Calculated properties

Q: What does hybrid DFT (HSE06) give for Cd3PbSe3S (Cm)?
A: The volume per atom is 29.3 Å³/atom.

Task: estimate the DFT (r2SCAN) result for a neutral Bi-on-Pd antisite (site 1 of 4) in HfPd9Bi2 (P4/mmm) (24-atom cell).
Answer: density of states within about 0.4 eV of the Fermi energy 0.653 states/eV per atom